model 2 of an amorphous SiO2 film on amorphous InGaZnO4, In atom (bonded to 1 N at 2.07 Å and 4 O at 2.12 to 2.21 Å; bonded to the added N; 1.2 Å into the amorphous InGaZnO4 from the interface) at an O vacancy with 2 N in place of 2 O beside it (charge 0; 2.6 Å into the amorphous InGaZnO4 from the interface) in a stack by r2SCAN ΔSCF on HSE06 geometries (remark: atoms' shifts narrowly missed their lab check; one small model of the interface; includes a wider rearrangement of the stack; atoms move off their sites) => EB(In 3d, with defect) − EB(In 3d, same atom without defect) -0.34 eV
amorphous In-Ga-Zn oxide (In:Ga:Zn = 3:2:1), In atom (neighbours O at 2.11, 2.19, 2.19, 2.19 and 2.25 Å; H at 1.89 Å; nearest metal Ga at 3.07 Å; 1.89 Å from the defect) at an O vacancy holding one H (charge -1; as H on metal; the missing O was bonded to 2 In and 1 Ga; nearest metals In at 1.9 Å, In at 2.1 Å, Ga at 2.4 Å, Ga at 3.3 Å and Ga at 3.4 Å) by LAK ΔSCF on r2SCAN geometries (remark: not checked against measurements; a learned potential made the glass; it may ionize in a larger cell; metals trap two of the electrons, and in HSE06 such forms are almost never as stable as charge +1; without the cell's charged background, about 0.2 eV higher per unit of positive charge) => In 3d core-level binding energy shift relative to the In average in the defect-free film -0.31 eV
amorphous ternary oxide containing indium and zinc in a mole ratio of 5 to 1, In atom (neighbours O at 2.15, 2.17, 2.21, 2.25 and 2.30 Å; H at 1.88 Å; nearest metal In at 3.07 Å; 1.88 Å from the defect) at an O vacancy holding one H (charge +1; as H on metal; the missing O was bonded to 3 In; nearest metals In at 1.9 Å, In at 2.0 Å, In at 2.1 Å, Zn at 3.5 Å and In at 3.5 Å) by HSE06 ΔSCF on r2SCAN geometries (remark: not checked against measurements; a learned potential made the glass; without the cell's charged background, about 0.2 eV higher per unit of positive charge) => In 3d core-level binding energy shift relative to the In average in the defect-free film 0.18 eV
In2O3 in the amorphous state, In atom (with a share of the trapped electrons; neighbours O at 2.12, 2.13, 2.24 and 2.57 Å; nearest metal In at 2.86 Å; 1.87 Å from the defect) at an O vacancy (charge 0; the missing O was bonded to 4 In; nearest metals In at 1.9 Å, In at 2.1 Å, In at 2.3 Å, In at 2.8 Å and In at 3.9 Å) by HSE06 ΔSCF on r2SCAN geometries (remark: not checked against measurements; a learned potential made the glass; the structure isn't a minimum in HSE06; it may ionize in a larger cell) => In 3d core-level binding energy shift relative to the In average in the defect-free film -0.36 eV
amorphous In-Ga oxide (In:Ga = 3:1), In atom (with a share of the trapped electrons; neighbours O at 2.04, 2.23, 2.25, 2.37 and 2.39 Å; nearest metal In at 2.87 Å; 1.96 Å from the defect) at an O vacancy (charge 0; the missing O was bonded to 3 In and 1 Ga; nearest metals In at 1.8 Å, In at 2.0 Å, Ga at 2.1 Å, In at 2.7 Å and Ga at 3.7 Å) by LAK ΔSCF on r2SCAN geometries (remark: not checked against measurements; a learned potential made the glass; it may ionize in a larger cell) => In 3d core-level binding energy shift relative to the In average in the defect-free film -0.72 eV
amorphous ternary oxide containing indium and gallium in a mole ratio of 2 to 1, In atom (neighbours O at 2.08, 2.13, 2.16 and 2.20 Å; H at 1.99 Å; nearest metal Ga at 3.04 Å; 1.99 Å from the defect) at an O vacancy holding one H (charge +1; as H on metal; the missing O was bonded to 4 In; nearest metals In at 2.1 Å, In at 2.1 Å, In at 2.4 Å, In at 2.5 Å and Ga at 3.4 Å) by HSE06 ΔSCF on r2SCAN geometries (remark: not checked against measurements; a learned potential made the glass; without the cell's charged background, about 0.2 eV higher per unit of positive charge) => In 3d core-level binding energy shift relative to the In average in the defect-free film 0.42 eV
amorphous In-Zn oxide (In:Zn = 1:2), random atom, defect-free by HSE06 ΔSCF on r2SCAN geometries (remark: not checked against measurements; a learned potential made the glass) => mean In 3d binding energy of 14 sites minus that of all In atoms in the defect-free film 0.02 eV, In 3d core-level binding energy shift relative to the In average in the defect-free film (minimum over 14 sites) -0.49 eV, In 3d core-level shift (CLS) from the mean In 3d BE of the defect-free film, maximum across 14 sites 0.55 eV, site-to-site variation (1σ) in the In 3d core-level shift across 14 sites 0.28 eV, In 3d ⟨ΔEb⟩ over the 9 sites with bonds to 5 O (zero at the mean In binding energy of the film without defects) 0.13 eV, In 3d ⟨ΔEb⟩ over the 5 sites with bonds to 6 O (zero at the mean In binding energy of the film without defects) -0.18 eV
amorphous InGaZnO4, In atom (with a share of the trapped electrons; neighbours O at 2.16, 2.17, 2.22, 2.26 and 2.30 Å; nearest metal In at 3.03 Å; 1.9 Å from the defect) at an O vacancy with one H 2.4 Å away (charge -1; as H on metal; the missing O was bonded to 3 In and 1 Ga; the metals nearest to the vacant site are Ga at 1.4 Å, In at 1.9 Å, In at 2.1 Å, In at 2.5 Å and Ga at 3.4 Å) by r2SCAN ΔSCF (remark: not checked against measurements; a learned potential made the glass; it may ionize in a larger cell; metals trap two of the electrons, and in HSE06 such forms are almost never as stable as charge +1; without the cell's charged background, about 0.2 eV higher per unit of positive charge) => In 3d core-level binding energy shift relative to the In average in the defect-free film -0.35 eV
amorphous ternary oxide containing indium and gallium in a mole ratio of 1 to 1, In atom (neighbours O at 2.07, 2.09, 2.21, 2.22, 2.26 and 2.47 Å; nearest metal Ga at 2.95 Å; 3.39 Å from the defect) at an O vacancy (charge +2; the missing O was bonded to 1 In and 2 Ga; nearest metals Ga at 1.8 Å, Ga at 2.3 Å, In at 2.5 Å, In at 3.1 Å and In at 3.4 Å) by HSE06 ΔSCF on r2SCAN geometries (remark: not checked against measurements; a learned potential made the glass; without the cell's charged background, about 0.2 eV higher per unit of positive charge) => In 3d core-level binding energy shift relative to the In average in the defect-free film 0.00 eV
amorphous ternary oxide containing indium and zinc in a mole ratio of 2 to 1, In atom (with a share of the trapped electrons; neighbours O at 2.14, 2.15, 2.15 and 2.21 Å; nearest metal In at 2.73 Å; 2.3 Å from the defect) at an O vacancy holding one H (charge -1; as H on metal; the missing O was bonded to 3 In; nearest metals In at 1.7 Å, In at 2.3 Å, In at 2.5 Å, In at 3.0 Å and In at 3.0 Å) by LAK ΔSCF on r2SCAN geometries (remark: not checked against measurements; a learned potential made the glass; the structure isn't a minimum in HSE06; it may ionize in a larger cell; metals trap two of the electrons, and in HSE06 such forms are almost never as stable as charge +1; without the cell's charged background, about 0.2 eV higher per unit of positive charge) => In 3d core-level binding energy shift relative to the In average in the defect-free film -0.31 eV
amorphous 3:1:1 indium-gallium-zinc oxide, In atom (with a share of the trapped electrons; neighbours O at 2.15, 2.18, 2.23, 2.53 and 2.65 Å; nearest metal Zn at 3.13 Å; 1.75 Å from the defect) at an O vacancy (charge 0; the missing O was bonded to 2 In and 2 Zn; nearest metals In at 1.6 Å, In at 1.8 Å, Zn at 2.3 Å, Zn at 2.5 Å and Zn at 3.2 Å) by LAK ΔSCF on r2SCAN geometries (remark: not checked against measurements; a learned potential made the glass; includes a lasting rearrangement of the glass) => In 3d core-level binding energy shift relative to the In average in the defect-free film -0.06 eV
amorphous 1:3:6 indium-gallium-zinc oxide, In atom (neighbours O at 2.05, 2.05, 2.10 and 2.17 Å; nearest metal Ga at 3.22 Å; 2.55 Å from the defect) at an O vacancy (charge +2; the missing O was bonded to 3 In and 1 Zn; nearest metals Zn at 2.4 Å, In at 2.4 Å, In at 2.5 Å, In at 2.7 Å and In at 2.9 Å) by r2SCAN ΔSCF (remark: not checked against measurements; a learned potential made the glass; includes a lasting rearrangement of the glass; without the cell's charged background, about 0.2 eV higher per unit of positive charge) => In 3d core-level binding energy shift relative to the In average in the defect-free film 0.67 eV